Calculated properties

monoclinic LiAgH₂O₂ (Pm) by PBE => calculated density 3.620 g/cm^3, average nearest-neighbor distance 1.366 Å, length of lattice vector a 3.687 Å, unit cell dimension b 3.350 Å, lattice parameter c 5.534 Å, β (conventional cell) 93.22 deg
2H-WS₂, at p = 0.5 GPa by rev-vdW-DF2 => calculated density 7.716 g/cm^3, average nearest-neighbor distance 2.415 Å, shortest W–X distance (X any atom) 2.415 Å [observed: WS2 (tungstenite, hexagonal, P63/mmc) at ambient pressure: density 7.5 g/cm³ (283 K)]
trigonal Na₂MnN₂ (P3̄m1) by PBEsol => calculated density 3.199 g/cm^3, average nearest-neighbor distance 2.123 Å, length of lattice vector a 2.975 Å, lattice parameter c 8.734 Å, average Na-site bond length (3 nearest neighbors) 2.321 Å
monoclinic Ga₄S₃Te₃ (Cm) by PBE+D3(BJ) => calculated density 5.156 g/cm^3, average nearest-neighbor distance 2.413 Å, length of lattice vector a 19.00 Å, unit cell dimension b 3.883 Å, lattice parameter c 6.625 Å, β (conventional cell) 92.93 deg
spinel Y₂CdS₄ by PBE => calculated density 3.862 g/cm^3, average nearest-neighbor distance 2.633 Å, length of lattice vector a 11.29 Å, average Y-site bond length (6 nearest neighbors) 2.741 Å [observed: density 3.94 g/cm³ (spinel, calculated from X-ray cell), a = 11.172 Å (spinel)]
trigonal TiPtSSe₃ (P3m1) by PBE+D3(BJ) => calculated density 7.035 g/cm^3, average nearest-neighbor distance 2.494 Å, length of lattice vector a 3.603 Å, lattice parameter c 10.75 Å, average Ti-site bond length (6 nearest neighbors) 2.520 Å
ReO3-type WO₃, [001] axis strained uniaxially by -4.5% by PBEsol => calculated density 7.253 g/cm^3, average nearest-neighbor distance 1.864 Å, minimum distance from W to its nearest neighbors 1.818 Å, longest W bond length in the first coordination shell 1.910 Å, average Poisson strain 0.324 % [observed: unstrained WO3 (P21/c): density 7.16 g/cm³]
Mo2SSe3 (P3m1) by PBE+D3(BJ) => calculated density 6.686 g/cm^3, average nearest-neighbor distance 2.486 Å, length of lattice vector a 3.244 Å, lattice parameter c 12.56 Å, average Mo-site bond length (6 nearest neighbors) 2.496 Å
hexagonal V₁₀Sn₃Si₃ (P6̄2m) by r2SCAN => calculated density 6.592 g/cm^3, average nearest-neighbor distance 2.474 Å, length of lattice vector a 7.414 Å, lattice parameter c 5.026 Å, average Sn-site bond length (11 nearest neighbors) 2.735 Å
monoclinic GeSi₂ (C2/m) by PBE => calculated density 3.330 g/cm^3, average nearest-neighbor distance 2.382 Å, length of lattice vector a 13.02 Å, unit cell dimension b 3.929 Å, lattice parameter c 5.553 Å, β (conventional cell) 115.2 deg
rhombohedral IrPb (R3̄m) by r2SCAN => calculated density 16.75 g/cm^3, average nearest-neighbor distance 2.825 Å, length of lattice vector a 3.319 Å, lattice parameter c 12.46 Å, shortest Pb–X distance (X any atom) 2.825 Å
cubic TiS₂, biaxial ε_∥ = -0.75%, (001) plane by PBEsol => calculated density 3.373 g/cm^3, average nearest-neighbor distance 2.402 Å, minimum distance from Ti to its nearest neighbors 2.402 Å, longest Ti bond length in the first coordination shell 2.410 Å, (001) out-of-plane strain 0.706 % [observed: unstrained TiS2 (P-3m1): density 3.28 g/cm³]
Pb2ZrSnO6 (P4/mmm) by PBEsol => calculated density 8.626 g/cm^3, average nearest-neighbor distance 2.216 Å, length of lattice vector a 5.793 Å, lattice parameter c 4.132 Å, average Pb-site bond length (12 nearest neighbors) 2.905 Å
tetragonal Ba₂InNbO₆ (P4/mmm) by PBEsol => calculated density 6.747 g/cm^3, average nearest-neighbor distance 2.174 Å, length of lattice vector a 4.121 Å, lattice parameter c 8.383 Å, average Nb-site bond length (2 nearest neighbors) 1.926 Å
tetragonal LaTiO₃ (I4/mcm) by PBE => calculated density 6.297 g/cm^3, average nearest-neighbor distance 2.113 Å, length of lattice vector a 5.553 Å, lattice parameter c 8.032 Å, average Ti-site bond length (6 nearest neighbors) 2.006 Å
rhombohedral Mg₄GaSb (R3̄m) by PBEsol => calculated density 3.333 g/cm^3, average nearest-neighbor distance 2.741 Å, length of lattice vector a 4.627 Å, lattice parameter c 23.27 Å, d_avg (Mg site to first-shell neighbours) 2.997 Å